DFT results

## CaPt₂Al₂ (No. 129)
r2SCAN results
interband ε2 (3 eV): 6.6
interband ε2 (5 eV): 6.4

## Sc₂PoS₂ (No. 71)
r2SCAN+rVV10 results
electron density of states mass: 1.0 m_e
effective density of conduction states at 300 K: 2.7e+19 per cm³
distance to the next conduction band: 0.46 eV
hole mass: 0.26 m_e
hole density of states mass: 0.35 m_e
effective density of valence states at 300 K: 5.3e+18 per cm³

## La₂Mg₄PdAu (No. 38)
r2SCAN results
resistivity times mean free path along worst axis: 31.0 ×10⁻¹⁶ Ω m²

## Hf₅Sn₃ (No. 193)
r2SCAN results
electrons per atom (filled shells, Hf 5d): 3.1
band centre from the Fermi level (filled shells, Hf 5d): -2.03 eV
electrons per atom (filled shells, Sn 5s): 1.2
band centre from the Fermi level (filled shells, Sn 5s): -8.38 eV
electrons per atom (filled shells, Sn 5p): 3.0
band centre from the Fermi level (filled shells, Sn 5p): -3.23 eV